Computed values

Zr3Ti3C2N4 [No. 25] (under uniaxial strain of +2.4% in the [010] direction, other dimensions fixed) was studied in DFT-r2SCAN, where its mean density of states in a window of roughly ±0.4 eV centred on EF equals 0.343 states/eV per atom, its E_strain equals 9.694 meV per atom and its uniaxial stress σ (positive in tension) equals 11.25 GPa.